Relaxed structures from a DFT study of these cases:
- the step along [010] on the (100) surface of W (Im-3m); unreconstructed, one layer high, from the vicinal (501) surface with terraces 7.9 Å wide
- the (501) surface of W (Im-3m); unreconstructed, vicinal to (100)

They can include metastable forms, forms that only their symmetry keeps from distorting, and reference structures, such as a clean host or a free molecule. Many lattices were held, and may come from another functional.

A slab (29 W atoms), relaxed in PBEsol:
29
Lattice="3.1565 0 0 1.5782 8.0475 0 0 0 29.3" pbc="T T F"
W 3.156 4.882 6.183
W 1.578 0 6.778
W 1.578 3.131 7.216
W 1.578 6.211 7.82
W 3.156 1.24 8.437
W 3.156 4.319 9.089
W 3.156 7.425 9.734
W 1.578 2.464 10.317
W 1.578 5.566 10.927
W 3.156 0.62 11.554
W 3.156 3.714 12.177
W 3.156 6.806 12.799
W 1.578 1.858 13.41
W 1.578 4.955 14.024
W 0 0 14.65
W 3.156 3.093 15.276
W 3.156 6.19 15.89
W 1.578 1.242 16.501
W 1.578 4.334 17.123
W 1.578 7.428 17.746
W 3.156 2.481 18.373
W 3.156 5.584 18.983
W 1.578 0.623 19.566
W 1.578 3.729 20.211
W 1.578 6.807 20.863
W 3.156 1.837 21.48
W 3.156 4.916 22.084
W 1.578 0 22.522
W 1.578 3.165 23.117

A slab (21 W atoms), relaxed in PBEsol:
21
Lattice="3.1565 0 0 1.5782 8.0475 0 0 0 24.4" pbc="T T F"
W 3.156 1.178 6.209
W 3.156 4.34 6.805
W 3.156 7.472 7.239
W 1.578 2.497 7.846
W 1.578 5.575 8.457
W 3.156 0.607 9.116
W 3.156 3.709 9.762
W 3.156 6.798 10.35
W 1.578 1.852 10.956
W 1.578 4.953 11.571
W 0 0 12.2
W 3.156 3.094 12.829
W 3.156 6.196 13.444
W 1.578 1.249 14.05
W 1.578 4.338 14.638
W 1.578 7.44 15.284
W 3.156 2.473 15.943
W 3.156 5.551 16.554
W 1.578 0.575 17.161
W 1.578 3.708 17.595
W 1.578 6.87 18.191
